Relaxed structures from a DFT study of interstitial H near the interface of SiO2 on Si0.5Ge0.5(001) strained to Si

They can include metastable forms and reference structures, such as a clean host or a free molecule. Learned potentials proposed many of the starting structures, and made any amorphous part.

A periodic cell (Ge44H7O69Si89, charge -1), relaxed in r2SCAN:
209
Lattice="10.8886 0 0 0 10.8886 0 0.5626 0.159 30.5215" pbc="T T T"
O 2.675 8.404 0.08
O 8.38 2.684 0.286
Si 1.667 7.16 0.517
Si 4.504 4.009 0.56
Si 3.889 9.386 0.617
Si 1.312 1.308 0.742
H 4.087 6.475 0.678
Si 7.304 1.536 0.794
Si 7.468 7.369 0.778
Si 9.136 9.1 0.779
Si 9.43 3.821 0.873
Si 3.094 5.615 1.548
Ge 5.572 8.257 1.943
Si 2.8 0.037 2.029
Si 8.273 5.516 2.025
Ge 0.115 8.199 1.985
Ge 5.724 2.734 2.104
Si 8.3 10.826 2.14
Ge 0.132 2.722 2.212
Si 1.654 4.215 3.305
Ge 4.198 6.803 3.35
Ge 4.193 1.39 3.424
Si 1.478 9.552 3.426
Si 6.992 4.163 3.493
Ge 9.696 6.777 3.464
Si 6.863 9.567 3.48
Ge 9.638 1.308 3.551
Si 2.838 2.81 4.779
Ge 0.196 5.362 4.83
Si 2.854 8.184 4.775
Si 8.286 8.198 4.801
Si 8.316 2.777 4.866
Ge 5.529 5.441 4.855
Ge 0.138 10.823 4.925
Ge 5.522 10.89 4.897
Ge 1.553 1.388 6.227
Si 4.166 4.083 6.247
Ge 1.534 6.815 6.221
Ge 6.965 6.824 6.236
Si 4.142 9.511 6.245
Ge 6.954 1.403 6.256
Si 9.666 4.081 6.263
Si 9.597 9.497 6.27
Si 2.851 5.431 7.649
Si 8.296 5.41 7.628
Ge 5.566 8.209 7.648
Ge 11.018 8.177 7.645
Si 2.829 10.86 7.645
Ge 0.152 2.741 7.666
Ge 5.569 2.78 7.662
Si 8.279 10.873 7.651
Ge 4.173 1.363 9.027
Ge 9.637 6.772 9.041
Ge 9.628 1.352 9.071
Si 1.536 4.082 9.059
Si 6.975 4.098 9.065
Ge 4.191 6.806 9.071
Si 1.499 9.528 9.054
Si 6.94 9.55 9.06
Si 8.29 8.172 10.404
Si 2.879 2.75 10.455
Si 8.297 2.756 10.477
Ge 5.593 5.416 10.48
Ge 11.024 5.384 10.458
Si 2.844 8.209 10.459
Ge 11.015 10.844 10.484
Ge 5.544 10.893 10.456
Si 9.588 9.482 11.826
Ge 1.554 1.358 11.86
Ge 6.909 1.401 11.881
Si 4.214 4.072 11.878
Si 9.656 4.067 11.889
Ge 1.533 6.777 11.852
Ge 6.998 6.814 11.875
Si 4.162 9.572 11.863
Ge 10.953 8.115 13.214
Ge 5.58 8.245 13.206
Si 8.214 10.805 13.184
Ge 11.062 2.727 13.27
Si 2.903 5.412 13.264
Si 8.335 5.414 13.292
Si 2.857 10.888 13.329
Ge 5.555 2.79 13.38
Ge 9.601 1.245 14.514
Ge 4.266 6.848 14.63
Si 1.452 9.44 14.56
Si 1.587 4.072 14.659
Si 7.016 4.141 14.747
Si 6.909 9.536 14.68
Ge 4.168 1.389 14.831
Ge 9.638 6.776 14.764
Si 10.932 10.715 15.87
Si 8.368 2.653 15.977
Si 2.799 8.164 15.97
Ge 11.125 5.382 16.097
Ge 5.815 5.703 16.122
Si 8.265 8.232 16.087
Si 3.02 2.991 16.221
Ge 5.611 10.879 16.189
O 1.083 0.874 16.587
Si 10.079 3.602 17.25
Si 7.313 1.154 17.43
Si 4.234 4.594 17.358
Si 1.832 6.572 17.391
Si 3.976 9.587 17.371
Si 9.439 9.744 17.379
Si 0.806 1.999 17.719
O 2.299 2.65 17.717
Ge 6.949 7.168 17.775
O 3.071 5.628 17.915
O 8.412 10.92 17.929
H 3.065 10.532 18.078
O 5.014 3.959 18.642
H 9.668 3.985 18.613
O 6.806 1.989 18.741
O 1.122 7.202 18.715
O 10.002 8.954 18.709
Si 5.342 8.527 18.892
O 11.223 1.21 19.052
Si 6.327 3.393 19.388
O 7.556 4.46 19.41
Si 10.652 7.659 19.449
O 9.611 6.402 19.469
Si 8.027 6.012 19.645
O 5.949 9.819 19.732
O 4.767 7.5 20.048
Si 10.953 1.224 20.64
O 5.865 3.108 20.896
O 11.078 8.117 20.942
O 9.367 1.157 21.016
O 0.704 2.587 21.195
O 7.763 6.298 21.235
Si 5.672 10.376 21.232
O 0.746 10.761 21.236
O 4.692 0.768 21.297
O 3.288 2.943 21.557
Si 4.588 7.638 21.657
Si 4.753 2.322 21.758
O 7.083 10.841 21.838
O 1.616 4.948 21.937
Si 10.992 9.423 21.893
O 3.065 7.246 22.023
Si 8.631 0.22 22.13
Si 1.81 3.329 22.101
O 4.965 9.168 22.063
O 9.414 9.693 22.162
O 5.544 6.63 22.474
Si 7.048 6.081 22.68
Si 2.356 6.056 22.859
O 7.041 4.525 23.158
O 5.272 2.487 23.283
O 0.883 9.161 23.275
O 8.745 0.929 23.565
O 1.539 2.808 23.603
O 3.496 5.225 23.649
O 7.744 6.968 23.841
O 1.367 6.685 23.965
Si 6.258 3.467 24.122
H 1.97 3.227 24.355
Si 0.716 8.079 24.464
O 10.047 7.822 24.7
Si 8.129 1.161 25.034
O 7.248 2.523 24.982
O 5.377 4.333 25.163
Si 3.961 5.096 25.184
Si 8.649 7.205 25.164
O 7.244 10.748 25.474
O 4.114 6.551 25.848
O 1.393 8.618 25.808
O 2.781 4.207 25.858
O 8.88 5.765 25.881
O 9.391 1.389 26.015
O 8.002 8.291 26.187
O 5.496 8.782 26.312
H 2.898 10.554 26.413
Si 6.952 9.495 26.482
O 0.836 2.636 26.671
Si 4.589 7.606 26.989
Si 2.188 9.405 26.985
Si 10.223 2.194 27.138
Si 2.107 3.51 27.158
O 9.426 3.58 27.431
Si 9.082 5.167 27.378
O 3.274 8.339 27.588
O 3.221 2.538 27.8
O 5.377 4.085 27.845
O 7.035 10.103 27.986
O 5.512 1.381 28.13
O 7.688 5.401 28.138
O 10.306 6.003 28.054
O 5.408 6.743 28.1
O 1.137 9.941 28.092
O 1.703 4.671 28.195
O 10.387 1.165 28.378
Si 4.689 2.737 28.452
Si 6.137 5.352 28.548
Si 6.242 0.21 28.999
Si 0.625 5.537 29.043
Si 11.066 10.761 29.112
O 1.402 6.791 29.697
O 9.956 9.748 29.724
O 5.13 10.247 29.811
H 7.754 7.261 29.867
O 7.285 0.944 29.98
O 4.57 2.972 30.044
O 10.846 4.567 30.132
O 6.082 5.081 30.137
H 2.47 2.367 30.272
O 0.993 0.381 30.399

A periodic cell (Ge44H7O69Si89, charge +1), relaxed in r2SCAN:
209
Lattice="10.8886 0 0 0 10.8886 0 0.5626 0.159 30.5215" pbc="T T T"
O 8.418 2.708 0.209
H 2.783 8.404 0.151
Si 1.327 7.262 0.332
Si 4.01 9.468 0.647
Si 1.298 1.275 0.678
Si 7.335 1.566 0.706
Si 4.496 4.027 0.661
Si 7.477 7.347 0.722
Si 9.069 9.143 0.708
Si 9.443 3.862 0.8
O 2.13 5.961 0.787
Ge 5.596 8.193 1.93
Si 2.8 0.06 2.005
Si 2.963 5.185 2.004
Si 8.29 5.515 1.999
Ge 0.047 8.353 1.983
Ge 0.099 2.682 2.132
Ge 5.818 2.745 2.079
Si 8.267 10.844 2.092
Ge 4.205 6.746 3.337
Ge 4.256 1.389 3.38
Ge 9.726 6.773 3.418
Si 1.52 9.572 3.421
Ge 9.624 1.295 3.522
Si 1.54 4.017 3.46
Si 7.039 4.171 3.498
Si 6.874 9.559 3.458
Si 2.874 8.17 4.749
Si 2.908 2.727 4.837
Si 8.314 8.198 4.777
Si 8.339 2.768 4.865
Ge 0.186 5.389 4.863
Ge 5.574 5.435 4.86
Ge 0.144 10.828 4.904
Ge 5.543 10.879 4.884
Ge 1.56 1.35 6.249
Ge 6.975 1.393 6.249
Ge 1.572 6.816 6.226
Ge 7.002 6.825 6.23
Si 4.162 9.496 6.228
Si 4.204 4.081 6.256
Si 9.679 4.06 6.273
Si 9.62 9.493 6.256
Si 8.316 5.402 7.631
Ge 0.148 8.173 7.641
Ge 5.589 8.205 7.64
Si 2.849 10.829 7.649
Si 8.3 10.864 7.644
Ge 0.176 2.733 7.676
Ge 5.596 2.765 7.667
Si 2.875 5.42 7.654
Ge 4.188 1.349 9.022
Ge 9.659 6.765 9.039
Ge 9.645 1.341 9.072
Si 1.557 4.076 9.065
Si 6.994 4.09 9.068
Ge 4.217 6.799 9.068
Si 1.515 9.514 9.062
Si 6.959 9.547 9.055
Si 8.304 8.165 10.399
Si 2.896 2.738 10.454
Si 8.314 2.748 10.477
Ge 5.612 5.409 10.482
Ge 11.041 5.378 10.461
Si 2.861 8.195 10.461
Ge 11.031 10.835 10.487
Ge 5.561 10.886 10.455
Si 9.601 9.472 11.824
Ge 1.568 1.352 11.861
Ge 6.922 1.398 11.881
Si 4.229 4.063 11.876
Si 9.669 4.06 11.89
Ge 1.547 6.769 11.857
Ge 7.014 6.809 11.876
Si 4.177 9.563 11.86
Ge 10.96 8.105 13.216
Ge 5.59 8.236 13.206
Si 8.225 10.798 13.178
Ge 11.073 2.72 13.272
Si 2.914 5.401 13.263
Si 8.347 5.408 13.293
Si 2.87 10.88 13.326
Ge 5.57 2.788 13.38
Ge 9.607 1.24 14.51
Ge 4.271 6.84 14.628
Si 1.46 9.435 14.556
Si 1.595 4.066 14.662
Si 6.92 9.531 14.674
Ge 4.179 1.386 14.825
Si 7.028 4.14 14.752
Ge 9.646 6.766 14.772
Si 10.938 10.709 15.866
Si 8.381 2.649 15.976
Si 2.801 8.156 15.965
Ge 11.13 5.369 16.104
Ge 5.817 5.7 16.123
Si 8.267 8.227 16.085
Si 3.027 2.982 16.222
Ge 5.622 10.877 16.177
O 1.087 0.875 16.57
Si 10.09 3.586 17.263
Si 3.972 9.6 17.347
Si 7.319 1.152 17.426
Si 4.235 4.588 17.361
Si 1.833 6.57 17.4
Si 9.444 9.739 17.378
Si 0.818 1.978 17.729
O 2.311 2.635 17.712
Ge 6.936 7.178 17.773
O 3.072 5.623 17.908
O 8.416 10.916 17.917
H 3.056 10.555 18.031
O 5.016 3.955 18.641
H 9.662 3.979 18.617
O 6.807 1.989 18.729
O 1.12 7.198 18.721
O 10.005 8.949 18.703
Si 5.32 8.549 18.882
O 0.366 1.167 19.055
Si 6.328 3.389 19.387
O 7.553 4.461 19.401
O 9.601 6.395 19.449
Si 10.643 7.65 19.45
Si 8.017 6.014 19.63
O 5.921 9.838 19.726
O 4.707 7.528 20.019
Si 10.943 1.198 20.639
O 5.87 3.099 20.894
O 9.344 1.143 20.968
O 11.04 8.102 20.952
O 0.683 2.568 21.191
O 7.736 6.327 21.21
Si 5.63 10.395 21.226
O 4.649 0.785 21.301
O 0.706 10.739 21.279
O 3.275 2.974 21.518
Si 4.532 7.66 21.629
Si 4.73 2.341 21.747
O 7.035 10.878 21.836
O 1.589 4.941 21.93
Si 10.92 9.402 21.907
O 3.013 7.26 22.011
O 4.921 9.183 22.048
Si 8.593 0.232 22.092
Si 1.795 3.322 22.078
O 9.337 9.684 22.137
O 5.492 6.641 22.427
Si 6.999 6.117 22.641
Si 2.327 6.053 22.842
O 7.002 4.569 23.141
O 5.225 2.534 23.282
O 0.732 9.116 23.328
O 8.743 0.964 23.52
O 1.553 2.791 23.584
O 3.485 5.247 23.641
O 7.67 7.027 23.805
O 1.341 6.653 23.967
Si 6.225 3.513 24.104
H 2.024 3.2 24.317
Si 0.631 8.002 24.487
O 10.001 7.634 24.813
O 7.238 2.573 24.948
Si 8.098 1.202 24.969
O 5.364 4.369 25.182
Si 3.94 5.12 25.173
Si 8.512 7.194 25.17
O 7.178 10.803 25.386
O 2.775 4.202 25.846
O 1.316 8.558 25.831
O 8.513 5.75 25.933
O 4.053 6.573 25.869
O 9.339 1.391 25.998
O 7.922 8.355 26.15
O 5.413 8.852 26.24
H 2.792 10.568 26.3
Si 6.872 9.565 26.392
O 0.725 2.753 26.678
Si 4.53 7.68 26.945
Si 2.117 9.427 26.925
Si 10.129 2.236 27.115
Si 2.012 3.613 27.136
O 9.256 3.57 27.438
Si 8.84 5.139 27.392
O 3.235 8.422 27.596
O 3.056 2.655 27.921
O 5.185 4.211 27.936
O 6.938 10.211 27.892
O 10.078 6.018 27.987
O 1.599 4.867 28.075
O 5.372 6.884 28.096
O 1.101 9.985 28.062
O 5.379 1.493 28.166
O 7.537 5.328 28.324
O 10.347 1.218 28.37
Si 4.545 2.836 28.52
Si 5.965 5.467 28.622
Si 6.196 0.312 28.927
Si 11.348 5.645 28.903
Si 11.014 10.796 29.059
O 1.099 7.034 29.497
O 9.896 9.777 29.665
H 7.754 7.238 29.818
O 5.146 10.313 29.81
O 7.274 1.018 29.897
O 4.509 3.042 30.133
O 10.849 4.684 30.095
H 2.439 2.317 30.193
O 5.741 5.357 30.235
O 0.947 0.342 30.387

A periodic cell (Ge44H7O69Si89, charge -1), relaxed in r2SCAN:
209
Lattice="10.8886 0 0 0 10.8886 0 0.5626 0.159 30.5215" pbc="T T T"
Si 1.33 7.275 0.245
O 8.369 2.698 0.315
Si 1.368 1.27 0.729
Si 7.238 1.522 0.702
Si 4.469 4.036 0.669
Si 9.428 3.822 0.841
O 2.002 5.897 0.784
Si 7.494 7.357 0.785
Si 9.095 9.144 0.77
Si 4.938 10.333 0.931
Ge 5.607 8.262 1.933
Si 2.917 0.039 1.988
Si 2.898 5.197 1.974
Si 8.319 5.521 2.035
Ge 0.099 8.298 1.974
Ge 5.784 2.748 2.098
Si 8.193 10.835 2.094
Ge 0.109 2.653 2.163
Ge 4.207 6.765 3.283
Ge 4.198 1.451 3.436
Ge 9.735 6.811 3.449
Si 1.557 9.585 3.376
Ge 9.597 1.261 3.514
Si 1.537 4.016 3.487
Si 7.034 4.174 3.5
Si 6.912 9.502 3.519
Si 2.888 8.179 4.727
Ge 5.556 5.45 4.838
Si 8.348 8.199 4.849
Si 2.901 2.772 4.912
Si 8.34 2.764 4.861
Ge 0.183 5.401 4.87
Ge 0.163 10.818 4.878
Ge 5.546 10.891 4.862
Ge 6.974 1.388 6.247
Ge 1.59 6.825 6.219
Ge 6.989 6.817 6.241
Si 4.169 9.509 6.217
Ge 1.541 1.349 6.259
Si 4.22 4.121 6.29
Si 9.675 4.064 6.273
Si 9.659 9.509 6.286
Si 8.308 5.398 7.637
Ge 5.59 8.217 7.639
Si 2.85 10.831 7.647
Ge 0.169 2.738 7.682
Ge 5.607 2.769 7.672
Si 2.884 5.448 7.674
Ge 0.177 8.177 7.654
Si 8.309 10.874 7.651
Ge 4.191 1.354 9.02
Ge 9.662 6.769 9.032
Ge 9.642 1.353 9.085
Si 1.56 4.082 9.065
Si 6.998 4.087 9.081
Ge 4.22 6.827 9.085
Si 1.53 9.518 9.076
Si 6.966 9.551 9.055
Si 8.311 8.168 10.4
Si 2.9 2.742 10.455
Si 8.316 2.752 10.495
Ge 5.613 5.417 10.483
Ge 11.04 5.381 10.46
Si 2.87 8.21 10.485
Ge 11.034 10.84 10.489
Ge 5.563 10.889 10.452
Si 9.605 9.476 11.827
Ge 1.572 1.355 11.863
Ge 6.923 1.396 11.887
Si 4.233 4.069 11.877
Si 9.675 4.066 11.898
Ge 1.548 6.77 11.859
Ge 7.02 6.811 11.877
Si 4.186 9.576 11.875
Ge 10.962 8.105 13.221
Ge 5.598 8.239 13.21
Si 8.23 10.799 13.185
Ge 11.08 2.723 13.275
Si 2.915 5.403 13.266
Si 8.351 5.411 13.3
Si 2.873 10.887 13.335
Ge 5.574 2.791 13.382
Ge 9.615 1.242 14.516
Ge 4.274 6.844 14.629
Si 1.462 9.436 14.559
Si 1.599 4.067 14.667
Si 6.927 9.53 14.679
Ge 4.184 1.394 14.828
Si 7.033 4.139 14.755
Ge 9.65 6.767 14.779
Si 10.942 10.708 15.871
Si 8.387 2.649 15.984
Si 2.802 8.158 15.969
Ge 11.133 5.367 16.114
Ge 5.819 5.7 16.123
Si 8.269 8.225 16.095
Si 3.035 2.986 16.222
Ge 5.628 10.881 16.175
O 1.097 0.864 16.586
Si 10.099 3.578 17.275
Si 3.978 9.604 17.343
Si 7.323 1.148 17.426
Si 4.238 4.592 17.361
Si 1.836 6.57 17.404
Si 9.446 9.737 17.38
Si 0.835 1.974 17.736
O 2.323 2.635 17.718
Ge 6.934 7.172 17.778
O 3.076 5.625 17.919
O 8.422 10.916 17.928
H 3.071 10.554 18.046
O 5.013 3.954 18.645
H 9.678 3.962 18.634
O 6.803 1.98 18.733
O 1.123 7.195 18.73
O 10.007 8.947 18.711
Si 5.317 8.543 18.874
O 0.412 1.165 19.073
Si 6.324 3.38 19.387
O 7.551 4.449 19.405
O 9.6 6.388 19.447
Si 10.641 7.644 19.451
Si 8.015 6.005 19.631
O 5.931 9.821 19.731
O 4.674 7.534 20.006
Si 10.955 1.184 20.648
O 9.348 1.12 20.927
O 5.86 3.082 20.891
O 11.03 8.09 20.957
O 0.679 2.548 21.232
O 7.745 6.304 21.216
Si 5.634 10.38 21.228
O 4.643 0.763 21.295
O 0.703 10.721 21.298
O 3.27 2.948 21.526
Si 4.522 7.645 21.619
Si 4.728 2.318 21.75
O 7.034 10.884 21.831
Si 10.906 9.384 21.919
O 1.596 4.924 21.955
O 3.008 7.245 22.018
O 4.93 9.162 22.049
Si 8.596 0.235 22.072
Si 1.799 3.306 22.109
O 9.323 9.677 22.126
O 5.48 6.604 22.381
Si 6.983 6.091 22.636
Si 2.341 6.037 22.868
O 6.981 4.545 23.134
O 5.229 2.499 23.279
O 0.702 9.086 23.341
O 8.78 1.004 23.471
O 1.575 2.776 23.615
O 3.5 5.228 23.656
O 7.622 7.012 23.8
O 1.362 6.643 23.988
Si 6.222 3.482 24.11
H 2.003 3.211 24.36
Si 0.6 7.967 24.504
O 9.974 7.536 24.757
Si 8.127 1.183 24.933
O 7.255 2.549 24.927
O 5.352 4.319 25.188
Si 3.942 5.102 25.202
Si 8.48 7.154 25.166
O 7.206 10.758 25.247
O 4.098 6.569 25.849
O 2.75 4.213 25.86
O 8.438 5.711 25.918
O 1.229 8.543 25.855
O 9.358 1.343 25.97
O 7.937 8.352 26.119
O 5.433 8.865 26.203
H 2.716 10.553 26.233
Si 6.894 9.579 26.332
O 0.695 2.765 26.673
Si 4.547 7.701 26.927
Si 2.078 9.423 26.918
Si 10.111 2.205 27.116
Si 1.982 3.618 27.162
O 9.176 3.508 27.384
Si 8.777 5.081 27.379
O 3.227 8.426 27.519
O 7.004 10.319 27.766
O 3.033 2.653 27.924
O 5.081 4.29 27.917
O 10.028 5.939 27.94
O 5.414 1.58 28.045
O 1.56 4.868 28.087
O 5.391 6.927 28.08
O 1.092 9.988 28.063
O 7.482 5.281 28.31
O 10.35 1.199 28.362
Si 4.537 2.864 28.495
Si 5.921 5.494 28.632
Si 6.284 0.429 28.826
Si 11.264 5.594 28.925
Si 11.035 10.804 29.096
O 0.913 6.982 29.531
O 7.407 1.208 29.689
O 9.931 9.793 29.72
O 5.313 10.433 29.77
H 7.785 7.219 29.879
O 10.763 4.559 30.043
O 4.559 3.036 30.104
O 5.701 5.379 30.236
H 2.92 8.348 30.223
H 2.472 2.385 30.286
O 1.009 0.391 30.368

A periodic cell (Ge44H7O69Si89, charge +1), relaxed in r2SCAN:
209
Lattice="10.8886 0 0 0 10.8886 0 0.5626 0.159 30.5215" pbc="T T T"
O 2.803 8.237 0.122
O 8.366 2.653 0.266
Si 4.434 4.139 0.649
Si 3.93 9.347 0.594
Si 1.304 1.233 0.675
Si 7.299 1.504 0.749
Si 7.474 7.322 0.718
Si 9.129 9.052 0.67
Si 9.43 3.79 0.817
Si 2.808 5.43 1.896
Ge 5.615 8.238 1.91
Si 8.29 5.492 1.984
Si 2.808 10.89 1.975
Ge 0.116 2.655 2.132
Ge 5.727 2.746 2.073
Ge 10.921 8.268 2.054
Si 8.324 10.782 2.132
Ge 4.217 6.789 3.303
Ge 4.198 1.377 3.369
Si 1.518 4.096 3.379
Si 1.517 9.54 3.396
Ge 9.645 1.284 3.531
Si 7.011 4.149 3.465
Ge 9.661 6.783 3.452
Si 6.877 9.538 3.47
Si 2.869 2.771 4.789
Ge 5.549 5.431 4.829
Si 2.885 8.178 4.759
Si 8.259 8.191 4.838
Si 8.328 2.762 4.854
Ge 0.161 5.399 4.858
Ge 0.132 10.802 4.916
Ge 5.533 10.894 4.868
Ge 1.548 1.365 6.22
Ge 6.968 1.388 6.239
Si 4.188 4.081 6.231
Ge 1.566 6.814 6.213
Si 4.165 9.51 6.229
Si 9.667 4.06 6.263
Ge 6.952 6.801 6.251
Si 9.609 9.479 6.27
Si 2.868 5.417 7.648
Si 8.303 5.397 7.635
Ge 0.151 8.166 7.649
Si 2.847 10.855 7.638
Ge 0.156 2.728 7.672
Ge 5.585 2.769 7.654
Ge 5.563 8.204 7.657
Si 8.289 10.868 7.654
Ge 4.187 1.359 9.022
Ge 9.65 6.764 9.037
Ge 9.634 1.344 9.078
Si 1.549 4.072 9.056
Si 6.982 4.086 9.066
Ge 4.194 6.799 9.076
Si 1.512 9.528 9.051
Si 6.949 9.543 9.057
Si 8.301 8.166 10.404
Si 2.89 2.743 10.457
Si 8.302 2.752 10.485
Ge 5.604 5.413 10.483
Ge 11.036 5.378 10.459
Si 2.849 8.207 10.465
Ge 11.027 10.839 10.489
Ge 5.555 10.892 10.457
Si 9.597 9.477 11.827
Ge 1.564 1.356 11.863
Ge 6.915 1.4 11.886
Si 4.224 4.067 11.878
Si 9.665 4.065 11.891
Ge 1.539 6.776 11.856
Ge 7.008 6.812 11.877
Si 4.172 9.569 11.863
Ge 10.957 8.111 13.221
Ge 5.588 8.244 13.21
Si 8.222 10.803 13.184
Ge 11.071 2.726 13.275
Si 2.913 5.412 13.264
Si 8.345 5.415 13.297
Si 2.869 10.887 13.331
Ge 5.564 2.792 13.387
Ge 9.604 1.247 14.512
Ge 4.272 6.848 14.632
Si 1.46 9.44 14.56
Si 1.594 4.075 14.661
Si 6.917 9.539 14.682
Ge 4.177 1.391 14.832
Si 7.025 4.148 14.754
Ge 9.644 6.775 14.775
Si 10.94 10.72 15.868
Si 8.38 2.657 15.979
Si 2.806 8.166 15.971
Ge 11.133 5.38 16.105
Ge 5.823 5.714 16.129
Si 8.271 8.238 16.09
Si 3.031 2.995 16.223
Ge 5.62 10.884 16.19
O 1.091 0.892 16.561
Si 10.089 3.599 17.26
Si 7.321 1.163 17.434
Si 4.242 4.599 17.366
Si 1.837 6.579 17.402
Si 3.976 9.6 17.366
Si 9.449 9.753 17.383
Si 0.82 1.993 17.723
O 2.312 2.65 17.711
Ge 6.95 7.187 17.781
O 3.077 5.633 17.912
O 8.42 10.927 17.921
H 3.057 10.554 18.047
O 5.026 3.966 18.641
H 9.665 3.992 18.615
O 6.817 2.004 18.738
O 1.127 7.211 18.721
O 10.011 8.961 18.705
Si 5.341 8.557 18.897
O 0.363 1.181 19.044
Si 6.34 3.406 19.393
O 7.564 4.479 19.403
O 9.613 6.412 19.462
Si 10.654 7.667 19.456
Si 8.031 6.028 19.647
O 5.942 9.855 19.726
O 4.762 7.53 20.046
Si 10.959 1.225 20.632
O 5.882 3.128 20.9
O 9.365 1.17 20.977
O 11.062 8.129 20.951
O 0.707 2.599 21.164
O 7.755 6.332 21.23
Si 5.657 10.419 21.226
O 4.675 0.808 21.288
O 0.732 10.768 21.265
O 3.292 2.992 21.524
Si 4.575 7.681 21.655
Si 4.747 2.36 21.75
O 7.064 10.895 21.834
O 1.61 4.97 21.922
Si 10.955 9.432 21.904
O 3.053 7.277 22.017
Si 8.619 0.256 22.102
Si 1.808 3.349 22.07
O 4.944 9.213 22.053
O 9.374 9.713 22.148
O 5.54 6.69 22.48
Si 7.038 6.13 22.675
Si 2.353 6.074 22.841
O 7.015 4.578 23.156
O 5.246 2.538 23.284
O 0.794 9.152 23.311
O 8.761 0.988 23.529
O 1.545 2.815 23.57
O 3.506 5.254 23.632
O 7.748 7.006 23.84
O 1.369 6.684 23.963
Si 6.239 3.516 24.114
H 1.999 3.224 24.314
Si 0.692 8.052 24.485
O 10.056 7.725 24.825
Si 8.12 1.218 24.982
O 7.251 2.583 24.961
O 5.37 4.364 25.189
Si 3.951 5.122 25.168
Si 8.59 7.226 25.201
O 7.205 10.815 25.392
O 2.773 4.219 25.833
O 1.407 8.612 25.808
O 4.076 6.57 25.864
O 9.354 1.416 26.012
O 8.665 5.801 25.992
O 7.96 8.375 26.167
O 5.443 8.852 26.196
Si 6.893 9.573 26.391
H 2.877 10.598 26.382
O 0.784 2.695 26.663
Si 4.588 7.674 26.926
Si 2.188 9.437 26.951
Si 10.179 2.231 27.125
Si 2.043 3.593 27.125
O 9.374 3.605 27.458
Si 8.958 5.176 27.452
O 3.292 8.4 27.594
O 3.12 2.651 27.879
O 5.266 4.212 27.945
O 6.921 10.207 27.894
O 5.502 6.886 28.029
O 1.611 4.813 28.091
O 10.158 6.059 28.129
O 1.14 9.964 28.077
O 5.411 1.513 28.267
O 7.625 5.317 28.346
O 10.374 1.191 28.368
Si 4.573 2.867 28.539
Si 6.052 5.473 28.613
Si 6.174 0.262 28.968
Si 11.413 5.563 29.019
Si 11.034 10.767 29.061
H 3.587 6.195 29.433
O 9.907 9.734 29.643
O 1.258 6.781 29.819
H 7.741 7.251 29.811
O 5.104 10.251 29.795
O 7.274 0.902 29.965
O 4.422 3.161 30.133
O 10.847 4.479 30.067
H 2.434 2.249 30.16
O 5.832 5.374 30.236
O 0.905 0.318 30.42
Si 2.781 6.877 30.456
